r²SCAN gives Hf$_{2}$Rh$_{3}$In [P-3m1, trigonal] an intensity reflection coefficient at 450 nm of 41 %, an intensity reflection coefficient at 550 nm of 37 %, an intensity reflection coefficient at 633 nm of 38 % and an intensity reflection coefficient at 650 nm of 39 %.
r²SCAN gives Sc$_{2}$Mg$_{3}$Al$_{3}$ [P-6m2, hexagonal] an intensity reflection coefficient at 450 nm of 55 %, an intensity reflection coefficient at 550 nm of 60 %, an intensity reflection coefficient at 633 nm of 62 % and an intensity reflection coefficient at 650 nm of 63 %.
r²SCAN gives Sr$_{6}$Au$_{5}$Sb [Immm, orthorhombic] an intensity reflection coefficient at 450 nm of 31 %, an intensity reflection coefficient at 550 nm of 48 %, an intensity reflection coefficient at 633 nm of 49 % and an intensity reflection coefficient at 650 nm of 49 %.
r²SCAN predicts that NbWMo$_{2}$B$_{4}$ [Amm2, orthorhombic] has an intensity reflection coefficient at 450 nm of 50 %, an intensity reflection coefficient at 550 nm of 52 %, an intensity reflection coefficient at 633 nm of 56 % and an intensity reflection coefficient at 650 nm of 58 %.
r²SCAN predicts that La$_{4}$IrZn [F-43m, cubic] has an intensity reflection coefficient at 450 nm of 51 %, an intensity reflection coefficient at 550 nm of 67 %, an intensity reflection coefficient at 633 nm of 68 % and an intensity reflection coefficient at 650 nm of 68 %.
r²SCAN gives ScHf4N5 [R-3m] an intensity reflection coefficient at 450 nm of 78 %, an intensity reflection coefficient at 550 nm of 92 %, an intensity reflection coefficient at 633 nm of 95 % and an intensity reflection coefficient at 650 nm of 95 %.
r²SCAN gives Sc$_{2}$TiIr$_{3}$ [P4/mmm, tetragonal] an intensity reflection coefficient at 450 nm of 46 %, an intensity reflection coefficient at 550 nm of 48 %, an intensity reflection coefficient at 633 nm of 58 % and an intensity reflection coefficient at 650 nm of 59 %.
r²SCAN gives β-gadolinium dihydride an intensity reflection coefficient at 450 nm of 23 %, an intensity reflection coefficient at 550 nm of 21 %, an intensity reflection coefficient at 633 nm of 17 % and an intensity reflection coefficient at 650 nm of 19 %.
r²SCAN predicts that Rh$_{12}$Si$_{5}$ [I4/m, tetragonal] has an intensity reflection coefficient at 450 nm of 52 %, an intensity reflection coefficient at 550 nm of 58 %, an intensity reflection coefficient at 633 nm of 62 % and an intensity reflection coefficient at 650 nm of 63 %.
r²SCAN gives Ba$_{2}$Ag$_{3}$P$_{4}$ [Ibam, orthorhombic] an intensity reflection coefficient at 450 nm of 38 %, an intensity reflection coefficient at 550 nm of 34 %, an intensity reflection coefficient at 633 nm of 30 % and an intensity reflection coefficient at 650 nm of 29 %.
r2SCAN+rVV10 predicts that Sr$_{2}$CaGaO [P4/mmm, tetragonal] has an intensity reflection coefficient at 450 nm of 35 %, an intensity reflection coefficient at 550 nm of 37 %, an intensity reflection coefficient at 633 nm of 36 % and an intensity reflection coefficient at 650 nm of 36 %.
r²SCAN predicts that Y$_{8}$CP$_{3}$Se$_{4}$ [R-3m, rhombohedral] has an intensity reflection coefficient at 450 nm of 27 %, an intensity reflection coefficient at 550 nm of 26 %, an intensity reflection coefficient at 633 nm of 19 % and an intensity reflection coefficient at 650 nm of 17 %.